Relaxed structures from a DFT study of a free-standing (111) film of 6 cation layers cut from polar orthorhombic (Pca21) ZrO2; polar axis c, with 1 × (OH⁻ added on the positive face and H⁺ added on the negative face), doped with 1 Si for Zr per 46 Å² cell

They can include metastable forms, forms that only their symmetry keeps from distorting, and reference structures, such as a clean host or a free molecule. Many lattices were held, and may come from another functional. Learned potentials proposed many of the starting structures, and made any amorphous part.

A film (2 H, 49 O, 1 Si and 23 Zr atoms), relaxed in r2SCAN+rVV10:
75
Lattice="7.1749 0 0 3.5716 6.3778 0 0 0 32" pbc="T T F"
H 5.694 5.345 6.987
O 5.69 4.593 7.591
O 0.732 0.347 8.071
O 8.746 5.735 8.079
O 3.658 2.533 8.247
Zr 3.624 4.906 8.734
Zr 5.26 1.293 8.989
Zr 1.837 1.731 9.012
O 6.906 2.602 9.007
Zr 7.21 4.661 9.112
O 3.361 0.303 9.65
O 9.127 3.755 9.772
O 5.037 4.69 10.106
O 6.368 0.016 10.261
O 4.648 2.06 10.934
O 1.588 1.437 11.031
O 7.258 4.634 11.309
Zr 3.485 0.452 11.801
Zr 5.366 3.705 11.909
Zr 8.855 3.387 11.966
Zr 7.187 0.225 12.079
O 3.348 4.495 12.226
O 6.978 2.297 12.605
O 5.481 5.79 12.774
O 5.16 0.176 12.9
O 2.861 2.011 13.153
O 8.214 4.071 13.929
O 5.174 3.446 14.012
O 7.251 0.277 14.338
Zr 7.047 2.462 14.743
Zr 5.248 5.387 14.945
Zr 8.955 5.725 14.86
Zr 3.579 2.259 15.048
O 3.374 0.13 15.083
O 3.367 4.312 15.59
O 5.451 1.438 15.722
O 1.567 2.175 15.855
O 6.452 4.035 16.114
O 4.637 6.082 16.905
O 8.752 5.491 16.976
O 3.64 2.278 17.308
Zr 3.436 4.485 17.72
Zr 1.771 1.374 17.84
Zr 5.241 1.026 17.913
O 6.942 2.138 18.047
Zr 7.163 4.274 17.989
O 6.918 6.31 18.55
O 9.012 3.469 18.668
O 5.147 4.154 18.772
O 10.068 6.07 19.094
O 4.617 1.664 19.885
O 1.633 1.189 19.994
O 7.224 4.297 20.27
Zr 3.416 0.071 20.669
Zr 5.329 3.38 20.73
Zr 8.791 3.066 20.954
O 3.316 4.115 20.993
Zr 3.547 6.323 20.991
O 6.875 1.969 21.481
O 5.343 5.492 21.557
O 8.728 6.039 21.753
O 2.946 1.57 22.223
O 5.145 3.236 22.78
O 8.177 3.648 22.917
O 7.203 0.108 23.381
Zr 6.752 2.237 23.651
Zr 8.86 5.443 23.718
Si 3.286 1.197 23.777
Zr 4.946 4.761 23.994
O 6.674 5.958 23.974
O 4.888 1.148 24.201
O 3.074 4.397 24.738
O 2.223 1.933 24.776
H 2.476 2.894 24.922
O 6.218 3.57 25.013

A film (2 H, 49 O, 1 Si and 23 Zr atoms), relaxed in r2SCAN+rVV10:
75
Lattice="7.1749 0 0 3.5716 6.3778 0 0 0 32.1" pbc="T T F"
H 5.732 5.361 7.017
O 5.729 4.607 7.619
O 0.771 0.36 8.098
O 8.783 5.751 8.107
O 3.695 2.547 8.276
Zr 3.661 4.922 8.766
Zr 5.297 1.309 9.02
Zr 1.874 1.745 9.04
O 6.943 2.616 9.038
Zr 7.247 4.675 9.14
O 3.397 0.316 9.68
O 9.163 3.769 9.801
O 5.074 4.703 10.136
O 6.406 0.03 10.291
O 4.686 2.073 10.964
O 1.624 1.451 11.06
O 7.294 4.647 11.339
Zr 3.52 0.464 11.83
Zr 5.403 3.717 11.939
Zr 8.89 3.4 11.996
Zr 7.222 0.238 12.111
O 3.384 4.508 12.257
O 7.015 2.309 12.638
O 5.517 5.804 12.804
O 5.195 0.19 12.931
O 2.898 2.024 13.181
O 5.21 3.46 14.042
O 8.248 4.085 13.959
O 7.286 0.289 14.37
Zr 7.081 2.475 14.776
Zr 8.989 5.737 14.892
Zr 5.282 5.399 14.974
O 3.407 0.143 15.115
Zr 3.615 2.273 15.074
O 3.403 4.324 15.619
O 5.485 1.451 15.751
O 1.604 2.19 15.881
O 6.485 4.048 16.149
O 4.673 6.091 16.937
O 8.787 5.502 17.008
O 3.676 2.291 17.339
Zr 3.475 4.493 17.751
Zr 5.277 1.038 17.943
Zr 1.806 1.386 17.862
Zr 7.189 4.285 18.028
O 6.979 2.149 18.069
O 6.957 6.327 18.583
O 9.045 3.485 18.708
O 5.179 4.165 18.814
O 10.103 6.077 19.123
O 4.682 1.674 19.922
O 1.655 1.199 19.998
O 7.244 4.303 20.313
Zr 3.426 0.095 20.694
Zr 5.363 3.385 20.796
Zr 8.827 3.075 20.976
O 3.354 4.127 21.041
Zr 3.568 6.338 21.013
O 6.977 1.955 21.593
O 5.355 5.518 21.582
O 8.747 6.092 21.776
O 2.959 1.608 22.208
O 5.256 3.245 22.835
O 8.199 3.743 22.927
O 7.167 0.043 23.504
Zr 8.815 5.553 23.723
Si 3.162 1.234 23.804
Zr 6.991 2.252 23.779
O 6.659 5.956 23.909
Zr 5.014 4.725 24.027
O 4.773 1.203 24.27
O 1.934 1.885 24.621
O 3.035 4.333 24.825
H 2.663 3.418 24.964
O 6.292 3.589 25.083

A film (2 H, 49 O, 1 Si and 23 Zr atoms), relaxed in r2SCAN+rVV10:
75
Lattice="7.1749 0 0 3.5716 6.3778 0 0 0 32.9" pbc="T T F"
H 5.689 5.338 6.982
O 5.69 4.577 7.574
O 0.745 0.329 8.051
O 8.74 5.728 8.068
O 3.652 2.524 8.237
Zr 3.623 4.897 8.724
Zr 5.256 1.288 8.977
Zr 1.83 1.722 8.996
O 6.909 2.587 8.978
Zr 7.203 4.646 9.096
O 3.356 0.289 9.638
O 9.119 3.75 9.761
O 5.038 4.671 10.094
O 6.385 0 10.235
O 4.671 2.045 10.913
O 1.579 1.44 11.017
O 7.241 4.607 11.306
Zr 3.478 0.433 11.776
Zr 8.845 3.375 11.949
Zr 5.349 3.7 11.911
Zr 7.171 0.21 12.063
O 3.348 4.477 12.211
O 6.965 2.268 12.615
O 5.461 5.816 12.757
O 5.153 0.136 12.862
O 2.928 2.015 13.1
O 8.248 4.002 13.928
O 5.235 3.524 14.041
O 7.217 0.243 14.359
Zr 7.026 2.416 14.74
Zr 8.916 5.694 14.842
Zr 3.522 2.28 15.005
Zr 5.232 5.401 14.982
O 3.365 0.096 15.069
O 3.359 4.263 15.606
O 5.338 1.525 15.661
O 1.57 2.023 15.775
O 6.656 4.042 16.217
O 8.946 5.646 16.877
O 4.665 5.953 16.933
O 3.505 2.352 17.422
Zr 1.723 1.288 17.794
O 6.87 1.995 17.779
Si 6.885 3.658 17.789
Zr 3.299 4.516 17.752
Zr 5.066 0.974 17.873
O 8.462 3.659 18.394
O 3.309 0.004 18.579
O 5.466 3.958 18.593
O 10.111 6.142 18.996
O 1.547 1.329 19.902
O 4.832 1.578 19.937
O 3.326 4.066 20.412
O 7.112 4.397 20.539
Zr 3.36 0.153 20.625
Zr 5.309 3.41 20.73
Zr 7.022 0.097 20.892
Zr 8.718 3.195 20.908
O 5.175 5.585 21.527
O 6.913 2.028 21.578
O 8.73 6.027 21.707
O 2.92 1.797 22.004
O 5.124 3.319 22.835
O 8.312 3.686 22.924
O 7.137 0.066 23.245
Zr 6.968 2.17 23.746
Zr 5.069 5.126 23.701
Zr 8.843 5.551 23.693
Zr 3.319 2.106 23.922
O 6.824 6.12 23.858
O 5.177 1.224 24.45
O 3.252 4.223 24.491
O 1.499 1.733 24.72
O 6.259 3.764 25.06
H 6.635 3.972 25.918

A film (2 H, 49 O, 1 Si and 23 Zr atoms), relaxed in r2SCAN+rVV10:
75
Lattice="7.1749 0 0 3.5716 6.3778 0 0 0 32.8" pbc="T T F"
H 5.722 5.444 6.989
O 5.726 4.682 7.579
O 0.78 0.432 8.053
O 8.78 5.826 8.071
O 3.689 2.625 8.236
Zr 3.659 5 8.73
Zr 5.296 1.389 8.983
Zr 1.871 1.823 8.995
O 6.948 2.691 8.98
Zr 7.242 4.749 9.096
O 3.393 0.391 9.637
O 9.16 3.849 9.766
O 5.072 4.778 10.102
O 6.419 0.105 10.242
O 4.699 2.153 10.911
O 1.618 1.538 11.018
O 7.282 4.709 11.303
Zr 3.514 0.532 11.775
Zr 8.881 3.473 11.946
Zr 5.387 3.802 11.914
Zr 7.222 0.314 12.071
O 3.378 4.582 12.224
O 7.001 2.374 12.614
O 5.506 5.907 12.76
O 5.195 0.26 12.855
O 2.96 2.114 13.101
O 8.264 4.112 13.923
O 5.268 3.615 14.043
O 7.264 0.336 14.353
Zr 7.036 2.546 14.745
Zr 8.978 5.783 14.808
O 3.422 0.182 15.046
Zr 3.565 2.329 15.004
Zr 5.286 5.488 15.009
O 3.427 4.3 15.613
O 5.404 1.621 15.689
O 1.57 2.139 15.742
O 6.625 4.164 16.311
O 9.037 5.722 16.812
O 4.651 6.099 16.917
O 3.486 2.26 17.417
Zr 1.561 1.475 17.745
Zr 3.337 4.511 17.713
Zr 5.138 1.011 17.835
O 6.802 2.253 18.013
Si 6.897 4.123 17.978
O 8.613 3.68 18.324
O 7.089 5.86 18.466
O 5.271 4.088 18.66
O 10.105 6.124 19.007
O 1.671 1.118 19.827
O 4.611 1.502 19.84
O 7.154 4.126 20.364
Zr 6.988 6.289 20.535
O 3.317 3.994 20.628
Zr 5.319 3.221 20.684
Zr 8.762 2.963 20.901
Zr 3.517 6.219 20.887
O 6.908 1.799 21.482
O 5.319 5.376 21.528
O 8.719 5.905 21.663
O 2.881 1.565 22.015
O 5.137 3.086 22.788
O 8.224 3.528 22.849
O 3.579 6.222 23.182
Zr 8.86 5.35 23.637
Zr 6.972 1.953 23.683
Zr 5.103 4.888 23.675
Zr 3.341 1.868 23.903
O 6.839 5.903 23.943
O 5.218 0.993 24.4
O 3.243 4.007 24.413
O 1.496 1.577 24.677
O 6.218 3.509 25.034
H 6.702 3.795 25.811

A film (2 H, 49 O, 1 Si and 23 Zr atoms), relaxed in r2SCAN+rVV10:
75
Lattice="7.1749 0 0 3.5716 6.3778 0 0 0 32.8" pbc="T T F"
H 5.656 5.393 6.996
O 5.654 4.64 7.597
O 0.662 0.376 8.123
O 8.682 5.776 8.119
O 3.606 2.582 8.333
Zr 3.562 4.937 8.781
Zr 5.225 1.31 9.035
O 6.852 2.64 9.025
Zr 1.763 1.777 9.063
Zr 7.131 4.699 9.146
O 3.307 0.345 9.709
O 9.039 3.807 9.819
O 5.032 4.711 10.096
O 6.334 0.025 10.311
O 4.715 2.028 11.003
O 1.511 1.509 11.064
O 7.168 4.66 11.414
Zr 3.366 0.49 11.839
Zr 5.28 3.74 11.915
Zr 8.811 3.45 12.017
O 3.325 4.507 12.123
Zr 7.02 0.253 12.189
O 7.057 2.311 12.803
O 5.325 5.945 12.843
O 5.025 0.173 13.014
O 2.898 2.098 13.101
O 5.203 3.558 13.964
O 8.402 4.245 14.122
O 10.412 6.225 14.43
Si 8.703 5.808 14.731
Zr 7.052 2.611 14.846
O 3.518 0.04 14.992
Zr 3.623 2.238 14.993
Zr 5.123 5.434 14.975
O 5.47 1.534 15.65
O 1.597 1.902 15.666
O 3.66 4.091 15.749
O 6.456 4.102 16.099
O 8.858 5.495 16.574
O 4.672 6.029 16.947
O 3.622 2.148 17.302
Zr 5.282 0.946 17.724
Zr 3.475 4.407 17.696
Zr 1.792 1.322 17.782
O 6.974 2.098 17.888
Zr 7.161 4.246 17.956
O 7.022 6.243 18.483
O 9.002 3.436 18.58
O 5.19 4.092 18.754
O 9.987 6.008 18.985
O 4.698 1.621 19.81
O 1.62 1.079 19.875
O 7.235 4.24 20.223
Zr 3.489 0.069 20.596
Zr 5.374 3.286 20.725
Zr 8.822 3.011 20.855
O 3.366 4.097 20.886
Zr 3.571 6.258 20.861
O 6.961 1.889 21.463
O 5.422 5.432 21.55
O 8.761 6.055 21.68
O 2.938 1.641 21.996
O 5.192 3.133 22.826
O 8.22 3.651 22.792
O 3.648 6.306 23.15
Zr 8.925 5.42 23.628
Zr 7.035 2.038 23.665
Zr 5.169 4.971 23.663
Zr 3.433 1.943 23.903
O 6.896 6.006 23.95
O 5.299 1.058 24.418
O 3.295 4.087 24.398
O 1.572 1.696 24.645
O 6.289 3.598 25.028
H 6.777 3.884 25.804

A film (2 H, 49 O, 1 Si and 23 Zr atoms), relaxed in r2SCAN+rVV10:
75
Lattice="7.1749 0 0 3.5716 6.3778 0 0 0 32.2" pbc="T T F"
H 5.393 3.798 7.012
O 5.601 4.725 7.227
O 9.049 5.152 7.251
O 0.946 0.946 7.475
O 4.348 2.143 7.724
Zr 3.694 5.586 8.028
Zr 2.394 1.807 8.469
Zr 7.478 4.723 8.459
Si 5.326 1.863 8.993
O 3.44 0.158 9.08
O 6.433 3.021 9.134
O 9.187 3.652 9.243
O 6.107 0.463 9.401
O 4.543 5.176 9.798
O 4.348 2.207 10.318
O 1.647 1.379 10.374
O 7.316 4.717 10.72
Zr 3.45 0.396 11.235
Zr 5.404 3.826 11.224
Zr 7.202 0.16 11.359
Zr 8.83 3.317 11.352
O 3.214 4.545 11.792
O 6.967 2.275 11.876
O 5.182 0.264 12.215
O 5.491 5.742 12.173
O 2.76 1.968 12.564
O 5.173 3.398 13.286
O 8.105 4.079 13.29
O 7.291 0.279 13.615
Zr 7.043 2.418 14.045
Zr 8.996 5.691 14.147
Zr 5.261 5.339 14.298
O 3.386 0.094 14.414
Zr 3.594 2.228 14.385
O 3.377 4.284 14.896
O 5.471 1.381 15.035
O 1.56 2.169 15.189
O 6.373 3.97 15.468
O 4.612 6.056 16.226
O 8.743 5.422 16.261
O 3.655 2.253 16.618
Zr 3.439 4.441 17.042
Zr 1.773 1.345 17.141
Zr 5.249 0.971 17.205
Zr 7.149 4.234 17.321
O 6.938 2.101 17.375
O 6.937 6.29 17.855
O 9.018 3.418 18.001
O 5.133 4.151 18.137
O 10.01 6.012 18.395
O 4.646 1.65 19.184
O 1.588 1.093 19.267
O 7.207 4.269 19.578
Zr 3.437 0.084 19.978
Zr 5.347 3.322 20.107
Zr 8.797 3.026 20.231
O 3.34 4.117 20.315
Zr 3.558 6.279 20.268
O 6.923 1.917 20.839
O 5.405 5.441 20.946
O 8.724 6.089 21.058
O 2.896 1.653 21.385
O 5.159 3.15 22.209
O 8.169 3.68 22.171
O 3.621 6.329 22.538
Zr 6.999 2.062 23.049
Zr 8.887 5.442 23.001
Zr 5.133 4.981 23.061
Zr 3.397 1.96 23.29
O 6.859 6.025 23.348
O 5.264 1.077 23.799
O 3.258 4.107 23.779
O 1.536 1.728 24.032
O 6.247 3.612 24.422
H 6.746 3.904 25.188

A film (2 H, 49 O, 1 Si and 23 Zr atoms), relaxed in r2SCAN+rVV10:
75
Lattice="7.1749 0 0 3.5716 6.3778 0 0 0 32.9" pbc="T T F"
H 5.86 5.224 7.009
O 5.689 4.848 7.88
O 9.021 5.145 7.939
O 0.91 0.933 8.141
O 4.282 2.082 8.42
Zr 3.671 5.566 8.721
Zr 2.368 1.763 9.166
Zr 7.472 4.704 9.173
Si 5.292 1.852 9.666
O 3.438 0.137 9.824
O 6.374 3.036 9.81
O 9.177 3.618 9.932
O 6.109 0.462 10.075
O 4.546 5.144 10.453
O 4.341 2.185 11.02
O 1.626 1.354 11.079
O 7.312 4.685 11.429
Zr 3.445 0.375 11.943
Zr 5.395 3.799 11.911
Zr 7.195 0.145 12.048
Zr 8.827 3.294 12.047
O 3.217 4.523 12.46
O 6.956 2.255 12.575
O 5.185 0.236 12.908
O 5.475 5.719 12.859
O 2.755 1.951 13.264
O 5.166 3.38 13.984
O 8.112 4.055 13.99
O 7.284 0.259 14.312
Zr 7.037 2.4 14.743
Zr 8.99 5.674 14.845
Zr 5.254 5.319 14.991
O 3.382 0.073 15.098
Zr 3.586 2.211 15.086
O 3.371 4.267 15.596
O 5.464 1.363 15.735
O 1.553 2.146 15.89
O 6.37 3.953 16.167
O 4.61 6.036 16.925
O 8.736 5.406 16.962
O 3.647 2.234 17.319
Zr 3.432 4.424 17.743
Zr 1.764 1.326 17.845
Zr 5.242 0.954 17.906
Zr 7.141 4.216 18.022
O 6.931 2.084 18.076
O 6.931 6.273 18.558
O 9.011 3.402 18.702
O 5.126 4.132 18.839
O 10.007 5.995 19.097
O 4.641 1.632 19.887
O 1.582 1.077 19.971
O 7.2 4.251 20.281
Zr 3.431 0.067 20.682
Zr 5.34 3.305 20.81
Zr 8.79 3.01 20.934
O 3.333 4.1 21.018
Zr 3.551 6.262 20.972
O 6.917 1.901 21.544
O 5.399 5.425 21.65
O 8.718 6.072 21.762
O 2.891 1.636 22.087
O 5.154 3.134 22.913
O 8.166 3.663 22.875
O 3.616 6.313 23.243
Zr 8.882 5.426 23.706
Zr 6.995 2.045 23.752
Zr 5.129 4.965 23.765
Zr 3.392 1.945 23.992
O 6.854 6.009 24.051
O 5.26 1.061 24.503
O 3.254 4.091 24.484
O 1.532 1.711 24.735
O 6.244 3.596 25.125
H 6.743 3.888 25.891

A film (2 H, 49 O, 1 Si and 23 Zr atoms), relaxed in r2SCAN+rVV10:
75
Lattice="7.1749 0 0 3.5716 6.3778 0 0 0 32.1" pbc="T T F"
H 1.523 0.51 7.021
O 5.173 5.077 7.001
O 8.836 5.722 7.335
O 1.232 1.332 7.465
O 3.642 2.576 7.703
Zr 3.419 4.776 8.073
Zr 6.733 4.762 8.194
Zr 5.261 1.271 8.297
O 6.454 2.839 8.294
Si 2.307 1.887 8.578
O 3.329 0.433 8.852
O 9.135 3.51 9.05
O 6.386 0.01 9.479
O 4.925 4.859 9.488
O 1.681 1.443 10.185
O 4.613 2.05 10.252
O 7.262 4.658 10.475
Zr 3.517 0.411 11.077
Zr 5.407 3.692 11.141
Zr 8.83 3.367 11.204
Zr 7.269 0.171 11.288
O 3.33 4.475 11.509
O 7.021 2.249 11.799
O 5.519 5.752 12.04
O 5.207 0.155 12.128
O 2.803 1.963 12.417
O 5.195 3.389 13.222
O 8.159 4.066 13.162
O 7.293 0.249 13.555
Zr 7.07 2.414 13.964
Zr 8.994 5.687 14.081
Zr 5.278 5.337 14.183
O 3.396 0.094 14.329
Zr 3.598 2.219 14.271
O 3.388 4.275 14.802
O 5.48 1.384 14.942
O 1.581 2.158 15.087
O 6.429 3.977 15.362
O 4.646 6.041 16.135
O 8.763 5.426 16.188
O 3.668 2.248 16.525
Zr 3.46 4.436 16.948
Zr 5.265 0.976 17.118
Zr 1.793 1.334 17.051
Zr 7.169 4.233 17.23
O 6.961 2.097 17.272
O 6.956 6.287 17.772
O 9.035 3.416 17.908
O 5.155 4.136 18.04
O 10.041 6.012 18.302
O 4.67 1.645 19.096
O 1.61 1.093 19.176
O 7.226 4.265 19.49
Zr 3.457 0.081 19.892
Zr 5.367 3.32 20.015
Zr 8.817 3.024 20.14
O 3.361 4.113 20.22
Zr 3.577 6.276 20.174
O 6.943 1.915 20.749
O 5.424 5.439 20.854
O 8.746 6.084 20.967
O 2.917 1.651 21.293
O 5.18 3.147 22.118
O 8.192 3.677 22.081
O 3.642 6.326 22.449
Zr 8.909 5.439 22.912
Zr 7.021 2.059 22.956
Zr 5.154 4.978 22.97
Zr 3.419 1.957 23.198
O 6.88 6.022 23.254
O 5.286 1.074 23.708
O 3.28 4.104 23.69
O 1.558 1.724 23.941
O 6.27 3.61 24.329
H 6.766 3.897 25.099
